HSE06 gives a Si vacancy near the interface of SiO2 on the polar faces of 4H-SiC (model 4) (1.3 Å into the 4H-SiC from interface 2, the C face, (000-1), of 4H-SiC against SiO2, at a site bonded to 4 C) (remark: one site in one model; the defect moves or rebonds away from this site) an integrated spin density in charge state +1 of 1 μ_B, a shortest C–C internuclear distance across the vacancy with defect charge q = +1 of 1.56 Å and a largest Hirshfeld atomic magnetic moment, on C, in charge state +1 of 0.49 μ_B.
HSE06+D3(BJ) predicts that a W vacancy near the interface of h-BN on monolayer WSe2 (3.2 Å into the monolayer WSe2 from interface 2, at a site bonded to 6 Se) (remark: one site in one model; the carrier is trapped on other atoms nearby) has an integrated spin density in charge state -1 of 1 μ_B, a shortest Se–Se internuclear distance across the vacancy with defect charge q = -1 of 3.24 Å and a largest Hirshfeld atomic magnetic moment, on W, in charge state -1 of 0.27 μ_B.
HSE06 gives N substituting for O near the a-Al₂O₃/a-In₃GaZn₂O₈ interface (6.9 Å from interface 1 in a-In₃GaZn₂O₈, coordinated by 1 Ga, 1 In and 2 Zn) (remark: one site in one model) an integrated spin density in charge state -1 of 0.00 μ_B, a N–Zn bond length, the shortest bond of the N atom, in charge state -1 of 1.926 Å and a Q(N) from IAO analysis, charge state -1 of -1.29 e.
HSE06 gives near-interfacial V_O in an amorphous La₂O₃/SiO₂ bilayer, both layers amorphous (4-coordinated site (all La) in amorphous La₂O₃, 2.2 Å away from interface 2) (remark: one site in one model) an integrated spin density in charge state +1 of 1 μ_B, a shortest La–La internuclear distance across the vacancy with defect charge q = +1 of 4.04 Å and a largest Hirshfeld atomic magnetic moment, on La, in charge state +1 of 0.22 μ_B.
RPBE-D3(0) on r2SCAN+rVV10 geometries gives one He atom on free-standing graphene with a trivacancy (activated complex for permeation) (remark: the spin state depends on the k-mesh) a magnetic moment from the integrated net spin density of 1 μ_B.
rev-vdW-DF2 on r2SCAN+rVV10 geometries gives one Cl₂ molecule on free-standing monolayer 1H-MoS₂ with a vacancy of one Mo and all its six S neighbours (dissociated and chemically bound to the sheet) (remark: one such state, which may not be the lowest) a magnetic moment from the integrated net spin density of 0.00 μ_B, a m_opp,max within the PAW sphere of 0.15 μ_B and a largest site-projected magnetic moment, absolute value within its PAW sphere of 0.19 μ_B.
HSE06 predicts that a Ga vacancy near the interface of Al2O3 on In0.5Ga0.5As(110) (9.1 Å into the In0.5Ga0.5As from interface 2, the lower (110) face of In0.5Ga0.5As against Al2O3, at a site bonded to 4 As) (remark: one site in one model) has an integrated spin density in charge state -3 of 0.00 μ_B and a shortest As–As internuclear distance across the vacancy with defect charge q = -3 of 3.51 Å.
HSE06 gives B interstitial defect near the interface between SiO₂ and the underlying Si₃N₄ (1.1 Å into the amorphous Si3N4 from interface 2, bonded to 1 N + 2 O at charge +3, bonded to 1 N + 1 O + 1 Si at charge -1) (remark: one site in one model; its rebonding leaves an atom further out short of a bond) an integrated spin density in charge state +3 of 0.00 μ_B, a B–O bond length, the shortest bond of the B atom, in charge state +3 of 1.378 Å and a Q(B) from IAO analysis, charge state +3 of 0.60 e.
HSE06 predicts that a V_O+NH defect near the interface of monoclinic-phase HfO₂(001) on amorphous SiO₂ (0.7 Å from interface 1, on the monoclinic HfO₂ side) (remark: one site in one model; the passivant doesn't stay bonded at the defect) has an integrated spin density in charge state +5 of 1 μ_B and a largest Hirshfeld atomic magnetic moment, on N, in charge state +5 of 0.47 μ_B.
HSE06 predicts that the In interstitial at the a-SiO₂/a-InGaZnO₄ interface, structural model 2 (2.3 Å into the amorphous InGaZnO4 from interface 1, bonded to 4 O at charge +3) (remark: one site in one model; the defect moves or rebonds away from this site) has an integrated spin density in charge state +3 of 0.00 μ_B, an In–O bond length, the shortest bond of the In atom, in charge state +3 of 2.071 Å and a Q(In) from IAO analysis, charge state +3 of 1.25 e.
HSE06 predicts that freestanding monolayer h-BN with Ru substituted at the B site (remark: such sites, shapes and spins missed their lab check) has a M_tot (spin only, q = -1) of 0.0 μ_B, a d_min(Ru–N) in charge state -1 of 1.93 Å and a Bader charge of the Ru atom in charge state -1 of 0.75 e.
HSE06+D3(BJ) gives an O vacancy with added H near the interface of amorphous HfO2 on monolayer MoS2 (1.1 Å into the amorphous HfO2 from interface 1) (remark: one site in one model; the passivant doesn't stay bonded at the defect; a broken-symmetry spin state) an integrated spin density in charge state 0 of 1 μ_B, a H–S bond length, the shortest bond of the H atom, in charge state 0 of 1.348 Å, a Q(H) from IAO analysis, charge state 0 of 0.15 e and a largest Hirshfeld atomic magnetic moment, on Mo, in charge state 0 of 0.70 μ_B.
HSE06 predicts that an O vacancy with added NH near the interface of amorphous HfO2 on amorphous InGaZn4O7 (0.6 Å into the amorphous InGaZn4O7 from interface 1) (remark: one site in one model; the passivant doesn't stay bonded at the defect) has an integrated spin density in charge state +5 of 1 μ_B and a largest Hirshfeld atomic magnetic moment, on N, in charge state +5 of 0.51 μ_B.
HSE06 predicts that a Si vacancy near the interface of SiO2 on Si0.75Ge0.25(001) strained to Si (5.0 Å into the Si0.75Ge0.25 from interface 1, at a site bonded to 1 Ge + 3 Si) (remark: one site in one model) has an integrated spin density in charge state -1 of 1 μ_B, a shortest Si–Si internuclear distance across the vacancy with defect charge q = -1 of 2.55 Å and a largest Hirshfeld atomic magnetic moment, on Si, in charge state -1 of 0.41 μ_B.
RPBE-D3(0) on r2SCAN+rVV10 geometries predicts that a single O₂ molecule on a suspended graphene membrane with one hydrogen-passivated pore (six atoms of one ring removed, 6 edge sites, one H per site) (activated complex for permeation) has a magnetic moment from the integrated net spin density of 1.8 μ_B.
HSE06 predicts that an Al vacancy near the SiO₂/polar-Al₀.₂₅Ga₀.₇₅N interfaces (distance into Al₀.₂₅Ga₀.₇₅N from interface 1 of 5.9 Å, interface 1 being the metal-polar (0001) face of Al₀.₂₅Ga₀.₇₅N against SiO₂, neighbours 4 N) (remark: one site in one model; the defect moves or rebonds away from this site) has an integrated spin density in charge state +2 of 1 μ_B, a shortest N–N internuclear distance across the vacancy with defect charge q = +2 of 1.42 Å and a largest Hirshfeld atomic magnetic moment, on N, in charge state +2 of 0.59 μ_B.
HSE06 predicts that Al₂O₃/Al₀.₂₅Ga₀.₇₅N(0001) with Ga_Al near the interface (Al₀.₂₅Ga₀.₇₅N(0001)/a-Al₂O₃, Ga face, interface 1, 4.8 Å into a-Al₂O₃, site coordinated by 4 O) (remark: one site in one model) has an integrated spin density in charge state -2 of 0.00 μ_B, a Ga–O bond length, the shortest bond of the Ga atom, in charge state -2 of 1.849 Å and a Q(Ga) from IAO analysis, charge state -2 of 0.65 e.
HSE06-D3(BJ) on r2SCAN+rVV10 geometries gives atomic phosphorus (one atom) on free-standing pristine ML 1H-WS₂ (in the landing configuration) a magnetic moment from the integrated net spin density of 1 μ_B and a calculated Γ-point band gap (81-atom sheet supercell) of 1.19 eV.
HSE06 gives a •N≡Si2Ga dangling bond with an added F, near the interface of Si₃N₄ on polar-face Al₀.₂₅Ga₀.₇₅N (within amorphous Si₃N₄, 1.4 Å from interface 1 (Al₀.₂₅Ga₀.₇₅N (0001), metal face, against Si₃N₄)) (remark: one site in one model; the passivant doesn't stay bonded at the defect; the defect moves or rebonds away from this site) an integrated spin density in charge state -1 of 1 μ_B, a F–Si bond length, the shortest bond of the F atom, in charge state -1 of 1.613 Å, a Q(F) from IAO analysis, charge state -1 of -0.56 e and a largest Hirshfeld atomic magnetic moment, on N, in charge state -1 of 0.75 μ_B.
r²SCAN gives an interstitial Ni in 42% H a-SiC:H (charge state q = -1, lowest-energy site per supercell, averaged over supercells) (remark: the glass is a bond-switching model) a spin moment of the whole cell (N↑ − N↓) of 1 μ_B.
HSE06 gives near-interfacial V_O in an amorphous HfO₂/In₂O₃ bilayer, both layers amorphous (d = 2.0 Å from interface 1 into a-HfO₂, first shell 3 Hf / 1 In) (remark: one site in one model) an integrated spin density in charge state +2 of 0.00 μ_B and a d_min(In-Hf) across the vacancy, q = +2 of 3.09 Å.
HSE06 gives O_i in the interfacial region of Al₂O₃ on Si(001) (0.6 Å into the Si from interface 2, the lower (001) face of Si against Al2O3, bonded to 2 Si at charge 0, bonded to 2 Al at charge -2) (remark: one site in one model; its depth differs with its charge) an integrated spin density in charge state -1 of 1 μ_B, an O–Si bond length, the shortest bond of the O atom, in charge state -1 of 1.621 Å, a Q(O) from IAO analysis, charge state -1 of -0.91 e and a largest Hirshfeld atomic magnetic moment, on Si, in charge state -1 of 0.47 μ_B.
HSE06 predicts that a Si vacancy near the interface of HfSiO4 on Si(001) (1.8 Å into the Si from interface 1, the upper (001) face of Si against HfSiO4, at a site bonded to 4 Si) (remark: one site in one model; the defect moves or rebonds away from this site) has an integrated spin density in charge state +2 of 0.00 μ_B and a shortest Si–Si internuclear distance across the vacancy with defect charge q = +2 of 3.14 Å.
HSE06 gives an O vacancy with 2 H atoms added near the interface between Al₂O₃ and Ge(001) (0.4 Å inside the amorphous Al₂O₃ layer from interface 1, the top (001) Ge face) (remark: one site in one model; its rebonding leaves an atom further out short of a bond) an integrated spin density in charge state +2 of 0.00 μ_B.